First-principles data

Task: estimate the r²SCAN result for an Al substitutional on Fe (site 1 of 2) in Cs7Fe4F15 (space group P21/c) (1 of 8 replaced).
Answer: total spin moment ms of the cell 27 μ_B and largest local spin magnetic moment μ_spin 3.521 μ_B

Task: estimate the r2SCAN+D3(BJ)-ATM result for a Zn substitutional on In in InGa5S6 (space group P3m1) (1 of 4 replaced) (remark: doubtful).
Answer: total spin moment ms of the cell 0.999 μ_B

Q: What does GGA-PBEsol give for the neutral Cl self-interstitial in FrIBrCl (space group R3m) (supercell size: 32 atoms)?
A: The total spin moment ms of the cell is 1 μ_B and the largest local spin magnetic moment μ_spin is 0.383 μ_B.

Task: estimate the r²SCAN result for a neutral H vacancy (site 2 of 2) in Na5H4F (space group R-3m) (40-atom cell).
Answer: total spin moment ms of the cell 1 μ_B and largest local spin magnetic moment μ_spin 0.021 μ_B

Task: estimate the r²SCAN result for a Pd substitutional on W (site 1 of 2) in gamma-WO3 (1 of 8 replaced) (remark: doubtful).
Answer: total spin moment ms of the cell 2 μ_B

Task: estimate the GGA-PBEsol result for S substituting for Br (4-fold site) in Cs2Li3Br5 (space group C2/m) (1 in 15).
Answer: total spin moment ms of the cell 1 μ_B and largest local spin magnetic moment μ_spin 0.370 μ_B

Q: What does DFT-LDA give for Mo substituting for Pt in half-Heusler TiPtGe (space group F-43m) (1 in 8) (remark: doubtful: the moment doesn't fit the electron count, so bands are partly filled on this k-mesh)?
A: The total spin moment ms of the cell is 1.793 μ_B and the largest local spin magnetic moment μ_spin is 0.280 μ_B.

Task: estimate the rMS-RPBEl result for a neutral As vacancy (site 4 of 4) in Al7P3As4 (space group R3m) (supercell size: 42 atoms) (remark: doubtful).
Answer: total spin moment ms of the cell 0.111 μ_B and largest local spin magnetic moment μ_spin 0.006 μ_B

Q: What does PBEsol+D3(BJ) give for a neutral Sn vacancy in CaSnN2 (space group R-3m) (supercell size: 28 atoms)?
A: The total spin moment ms of the cell is 3.99 μ_B and the largest local spin magnetic moment μ_spin is 0.491 μ_B.

Q: What does HISS give for a P substitutional on S (site 1 of 6) in WVS3Se (space group P3m1) (1 of 18 replaced)?
A: The total spin moment ms of the cell is 6.087 μ_B and the largest local spin magnetic moment μ_spin is 1.194 μ_B.

Task: estimate the vdW-DF-C09 result for neutral antisite Zr on the Li sublattice (site 2 of 2) in Rb2Li2ZrTe4 (space group C2) (supercell size: 36 atoms).
Answer: total spin moment ms of the cell 1 μ_B and largest local spin magnetic moment μ_spin 0.384 μ_B

Task: estimate the r2SCAN+rVV10 result for a Rh substitutional on Cu in wurtz-stannite MgCu2SiS4 (1 of 8 replaced).
Answer: total spin moment ms of the cell 2 μ_B and largest local spin magnetic moment μ_spin 1.135 μ_B

Q: What does OFR2 give for a Cd substitutional on Si in 3C-SiC (space group F-43m) (1 of 27 replaced) (remark: doubtful: the moment doesn't fit the electron count, so bands are partly filled on this k-mesh)?
A: The total spin moment ms of the cell is 1.776 μ_B and the largest local spin magnetic moment μ_spin is 0.153 μ_B.

Q: What does r²SCAN give for a C substitutional on O (next to 2 Sc and 1 Ta) in wolframite-type ScTaO4 (space group P2/c) (1 of 16 replaced)?
A: The total spin moment ms of the cell is 2 μ_B and the largest local spin magnetic moment μ_spin is 1.081 μ_B.

Q: What does r²SCAN give for Cl substituting for Ge in B20 RuGe (space group P213) (6.25% Cl) (remark: doubtful)?
A: The total spin moment ms of the cell is 1 μ_B and the largest local spin magnetic moment μ_spin is 0.231 μ_B.

Q: What does GGA-PBEsol give for neutral antisite Al on the As sublattice (next to 2 Al and 2 Ga) in Ga4AlP3As2 (space group Cm) (supercell size: 30 atoms) (remark: doubtful)?
A: The total spin moment ms of the cell is 0.297 μ_B and the largest local spin magnetic moment μ_spin is 0.040 μ_B.

Q: What does PBEsol+SOC give for a Gd substitutional on Lu in FrLuS2 (space group P63/mmc) (1 of 8 replaced)?
A: The total spin moment ms of the cell is 6.973 μ_B, the largest local spin magnetic moment μ_spin is 6.725 μ_B and the maximum magnitude of the site-projected orbital moment is 0.035 μ_B.

Q: What does GGA-PBEsol give for an As substitutional on Ni in Ni3In (space group P63/mmc) (1 of 18 replaced) (remark: doubtful)?
A: The total spin moment ms of the cell is 0.000 μ_B.

Task: estimate the r²SCAN result for a neutral O vacancy (site 1 of 3) in KCr3O8 (space group P-1) (36-atom cell).
Answer: total spin moment ms of the cell 11 μ_B and largest local spin magnetic moment μ_spin 2.383 μ_B

Task: estimate the PBEsol+SOC result for a Sn substitutional on vanadium in LiVSe2 (space group R3m) (1 of 7 replaced).
Answer: total spin moment ms of the cell 0.999 μ_B, largest local spin magnetic moment μ_spin 0.189 μ_B and maximum magnitude of the site-projected orbital moment 0.008 μ_B

Q: What does r2SCAN+rVV10 give for a neutral Ag vacancy in RbAg3Te2 (space group P-3m1) (36-atom cell)?
A: The total spin moment ms of the cell is 1 μ_B and the largest local spin magnetic moment μ_spin is 0.273 μ_B.

Q: What does r²SCAN give for a neutral B vacancy in RaB2PbO6 (space group R-3) (supercell size: 30 atoms)?
A: The total spin moment ms of the cell is 3 μ_B and the largest local spin magnetic moment μ_spin is 0.976 μ_B.

Q: What does r²SCAN give for S substituting for Ge in antifluorite Mg2Ge (space group Fm-3m) (12.5% S) (remark: doubtful: the moment doesn't fit the electron count, so bands are partly filled on this k-mesh)?
A: The total spin moment ms of the cell is 0.738 μ_B and the largest local spin magnetic moment μ_spin is 0.021 μ_B.

Q: What does optB86b-vdW+U give for a neutral Ca vacancy (site 5 of 5) in Ca5MnP4 (space group Cm) (30-atom cell) (remark: not the ground state)?
A: The total spin moment ms of the cell is 13 μ_B and the largest local spin magnetic moment μ_spin is 4.418 μ_B.

Task: estimate the r2SCAN+rVV10 result for Sb substituting for S (site 2 of 3) in BeY3CrS7 (space group P63) (1 in 14) (remark: not the ground state).
Answer: total spin moment ms of the cell 5 μ_B and largest local spin magnetic moment μ_spin 2.916 μ_B

Q: What does r²SCAN give for a neutral Se-on-Ag antisite (site 1 of 2) in Ag3TaSe2Te2 (space group Cmm2) (32-atom cell)?
A: The total spin moment ms of the cell is 1 μ_B and the largest local spin magnetic moment μ_spin is 0.207 μ_B.

Q: What does DFT-LDA give for a N substitutional on O (3-fold site) in CaH2PbO2Br2 (space group Cm) (1 of 8 replaced)?
A: The total spin moment ms of the cell is 1 μ_B and the largest local spin magnetic moment μ_spin is 0.493 μ_B.

Q: What does PBEsol+U give for a Cr substitutional on Al in chalcopyrite CuAlS2 (1 of 10 replaced)?
A: The total spin moment ms of the cell is 3 μ_B and the largest local spin magnetic moment μ_spin is 3.339 μ_B.

Task: estimate the r2SCAN+rVV10 result for a neutral Sn vacancy in BaAgAuSnSe4 (space group C2) (supercell size: 32 atoms) (remark: doubtful: the moment doesn't fit the electron count, so bands are partly filled on this k-mesh).
Answer: total spin moment ms of the cell 0.750 μ_B and largest local spin magnetic moment μ_spin 0.240 μ_B

Q: What does r²SCAN give for neutral antisite Sb on the Cu sublattice in Gd3Cu3Sb4 (space group I-43d) (supercell size: 40 atoms) (remark: doubtful)?
A: The total spin moment ms of the cell is 85.6 μ_B and the largest local spin magnetic moment μ_spin is 7.112 μ_B.

Task: estimate the HSE result for neutral antisite Ag on the Cr sublattice in Ag2NiCr2Se6 (space group C2/m) (supercell size: 33 atoms).
Answer: total spin moment ms of the cell 2.291 μ_B and largest local spin magnetic moment μ_spin 3.107 μ_B

Q: What does optPBE-vdW give for Pt substituting for Ag (site 1 of 2) in Fr2Ag2HfSe4 (space group C2) (1 in 8)?
A: The total spin moment ms of the cell is 1.001 μ_B and the largest local spin magnetic moment μ_spin is 0.404 μ_B.